First-principles data

CH₃CHOH(ads) on Ru(0001) at a preadsorbed dmpd coverage of 1.3 nm⁻², 1.59 nm² cell, dmpd: 2,4-dimethylpentadienyl; optB88-vdW//rev-vdW-DF2 (remark: the same calculation in rev-vdW-DF2 missed its lab check on clean surfaces); formation energy relative to CH₄(g), H₂O(g) and H₂(g): 1.38 eV
CH₂ on the (110) surface of molybdenum precovered with 10.7 fluorine atoms per nm², 1.12 nm² cell; r2SCAN+rVV10//rev-vdW-DF2 (remark: the same calculation in rev-vdW-DF2 missed its lab check on clean surfaces; the layer rearranges into a higher form than its reference, and a lower one may exist; the layer has a lower arrangement that the search missed); formation energy relative to CH₄(g) and H₂(g): 0.36 eV; ΔE_ads relative to the clean surface (positive = weaker adsorption): 0.16 eV
CH₃CH₂CH₂CH on the Co/Si-terminated (110) surface of CoSi₂; RPBE//rev-vdW-DF2 (remark: the same calculation in rev-vdW-DF2 missed its lab check); formation energy relative to CH₄(g) and H₂(g): 3.35 eV
Ni(CH₂CHCH₂)(CH₂CHCH) adsorbate on Ni₂Al₃(101̄1), Al-terminated; RPBE//rev-vdW-DF2 (remark: the same calculation in rev-vdW-DF2 missed its lab check); reaction energy of formation from solid nickel, gaseous CH₄ and gaseous H₂: 5.30 eV
O at an interstitial site in amorphous In-Ga-Zn oxide (In:Ga:Zn = 3:1:2 at. ratio), at a site where it rests at charge 0 as a peroxide ion, with O bonded to Ga at 1.86 Å, In at 2.27 Å, and O bonded to Zn at 2.02 Å, In at 2.32 Å, Fermi level at the conduction band minimum, against ½O2; DFT-HSE06 (remark: a learned potential made the glass; not checked against measurements, and a related check on crystals missed; one site in one model); defect formation energy E^f[X^q] for q = -2: -0.45 eV
interstitial O near the interface of amorphous Al2O3 on amorphous In3GaZn2O8, 2.7 Å into the amorphous In3GaZn2O8 from interface 1, bonded to 1 In + 1 O + 1 Zn at charge +1, bonded to 2 Ga + 1 In at charge -2, Fermi level at the VBM of amorphous In3GaZn2O8, against O2 molecules; HISS (remark: one site in one model; not checked against measurements); E^f (q = -1): 3.92 eV
Si(CH3)2 adsorbed on Al/Cu-terminated η2-CuAl(001) (axes b < c < a); r2SCAN+rVV10//rev-vdW-DF2 (remark: the same calculation in rev-vdW-DF2 missed its lab check); formation energy relative to CH₄(g), SiH₄(g) and H₂(g): 0.29 eV
CH₂C(O)CHCCH adsorbate on NiAl(100), Al-terminated; optB88-vdW//rev-vdW-DF2 (remark: the same calculation in rev-vdW-DF2 missed its lab check); formation energy relative to CH₄(g), H₂O(g) and H₂(g): 3.04 eV
F at an interstitial site in amorphous In-Ga-Zn oxide (In:Ga:Zn = 3:1:1 at. ratio), at a site where it rests at charge -1 as a fluoride ion, with F bonded to In at 2.17 Å, In at 2.29 Å, In at 2.35 Å, Fermi level at the conduction band minimum, against ½F2; DFT-r2SCAN (remark: a learned potential made the glass; not checked against measurements; one site in one model); defect formation energy E^f[X^q] for q = -1: -3.09 eV
interstitial Ag near the interface of amorphous HfO2 on amorphous InGaZn4O7, 3.7 Å into the amorphous InGaZn4O7 from interface 2, bonded to 4 O at charge +5, bonded to 3 O + 3 Zn at charge +1, Fermi level at the VBM of amorphous InGaZn4O7, against fcc Ag; DFT-HSE06 (remark: one site in one model; a hybrid's energy for a metal is a doubtful reference; not checked against measurements); E^f (q = +1): -1.13 eV
Rh(EtCp) adsorbed on Rh(100); rev-vdW-DF2 (remark: this method missed its lab check); reaction energy of formation from solid rhodium, gaseous CH₄ and gaseous H₂: 5.30 eV
interstitial H near the interface of SiO2 on GaN(1-100), 2.1 Å into the amorphous SiO2 from interface 1, bonded to 1 O at charge +1, bonded to 1 Ga at charge -1, Fermi level at the VBM of GaN, against H2 molecules; DFT-r2SCAN (remark: one site in one model; the H stays a proton, with its electrons on the stack's own atoms; not checked against measurements); E^f (q = 0): 1.13 eV
extra Si atom at an interstitial site near the SiO₂/Si₃N₄ interface, 1.8 Å into the amorphous SiO2 from interface 1, bonded to 1 N + 2 O + 1 Si at charge +2, bonded to 2 O + 2 Si at charge 0, Fermi level at the VBM of amorphous Si3N4, against Si; DFT-HSE06 (remark: one site in one model; not checked against measurements); E^f (q = +1): 0.67 eV
O interstitial close to the SiO₂/Si(001) interface, 1.5% biaxially strained in tension, 0.5 Å into the Si from interface 1, bonded to 2 Si at charge 0, Fermi level at the VBM of Si, against O2 molecules; DFT-HSE06 (remark: one site in one model; includes a wider rearrangement of the stack; the defect moves or rebonds away from this site; not checked against measurements); E^f (q = 0): -4.40 eV
oxygen interstitial (O_i) in amorphous Ga-Zn oxide with Ga:Zn = 1:5, at a site where it rests at charge 0 as a peroxide ion, with O bonded to Zn at 2.02 Å, Zn at 2.03 Å, Zn at 2.10 Å, and O bonded to Zn at 1.96 Å, Zn at 2.16 Å, Fermi level at the conduction band minimum, against ½O2; DFT-r2SCAN (remark: a learned potential made the glass; not checked against measurements, and a related check on crystals missed; one site in one model; a lower form exists; includes a lasting rearrangement of the glass); defect formation energy E^f[X^q] for q = -2: -1.20 eV
cyclo[CCHCHCHCHCH] adsorbed on Si-terminated Mo3Si(110) precovered with 17.7 Si per nm², 1.35 nm² cell; optB88-vdW//rev-vdW-DF2 (remark: the same calculation in rev-vdW-DF2 missed its lab check on clean surfaces; the surface itself rearranges; the search may have missed a lower arrangement of the layer); formation energy relative to CH₄(g) and H₂(g): 5.90 eV; ΔE_ads relative to the clean surface (positive = weaker adsorption): -0.17 eV
Si vacancy near the interface of a pseudomorphically strained Si layer on Si₀.₇₅Ge₀.₂₅(001), 2.0 Å into the Si from interface 1, at a site bonded to 4 Si, Fermi level at the VBM of Si0.75Ge0.25, against Si; DFT-HSE06 (remark: one site in one model; a nearby site is lower; a lower state of another sort isn't counted; not checked against measurements); E^f (q = +2): 4.42 eV; E^f (q = +1): 4.22 eV; E^f (q = 0): 4.15 eV; E^f (q = -1): 4.66 eV
Hf(cyclo[C(CH2)CHCHCHCH])(MeCp) adsorbed on Hf/N-terminated HfN(100); rev-vdW-DF2 (remark: this method missed its lab check; an adsorbate's ring lies on the surface, and has nearly left its metal); reaction energy of formation from solid hafnium, gaseous CH₄ and gaseous H₂: 9.46 eV
cyclic fragment cyclo[CCCHCHCHCH] adsorbed at the Si/Ti-terminated (131) facet of C54-TiSi₂, with a < b < c; rev-vdW-DF2 (remark: this method missed its lab check); formation energy relative to CH₄(g) and H₂(g): 5.69 eV
Ge on Si's site near the interface of pseudomorphic Si0.5Ge0.5 on Si(001), 0.7 Å into the Si from interface 1, at a site bonded to 1 Ge + 3 Si, Fermi level at the VBM of Si0.5Ge0.5, against Ge and Si; DFT-r2SCAN (remark: one site in one model; not checked against measurements); E^f (q = 0): 0.03 eV
interstitial H near the interface of orthorhombic HfO2(100) on amorphous Al2O3, 0.2 Å into the amorphous Al2O3 from interface 1, bonded to 1 O at charge +1, bonded to 2 Al at charge -1, Fermi level at the VBM of orthorhombic HfO2, against H2 molecules; HISS (remark: one site in one model; not checked against measurements); E^f (q = +1): -3.75 eV
Ga on As's site near the interface of HfO2 on GaAs(110), 1.1 Å into the GaAs from interface 1, the upper (110) face of GaAs against HfO2, at a site bonded to 3 Ga + 1 Hf, Fermi level at the VBM of GaAs, against α-Ga and grey As; HISS (remark: one site in one model; a hybrid's energy for a metal is a doubtful reference; not checked against measurements); E^f (q = +2): 2.05 eV; E^f (q = +1): 1.88 eV; E^f (q = 0): 1.77 eV
atomic H adsorbed on Ru/Si-terminated CsCl-type RuSi(110) precovered with 8.2 CH3 per nm², 0.97 nm² cell; RPBE//rev-vdW-DF2 (remark: the same calculation in rev-vdW-DF2 missed its lab check on clean surfaces; the surface itself rearranges); formation energy relative to H₂(g): -0.05 eV; ΔE_ads relative to the clean surface (positive = weaker adsorption): 0.04 eV
C_i near SiO₂ on polar-face 4H-SiC (model 3), 0.6 Å into the amorphous SiO2 from interface 2, the C face, (000-1), of 4H-SiC against SiO2, bonded to 1 C + 1 O at charge +2, bonded to 1 C + 1 H + 1 O + 1 Si at charge -2, Fermi level at the VBM of 4H-SiC, against graphite; DFT-HSE06 (remark: one site in one model; includes a wider rearrangement of the stack; the defect moves or rebonds away from this site; not checked against measurements); E^f (q = -1): 5.33 eV; E^f (q = -2): 8.40 eV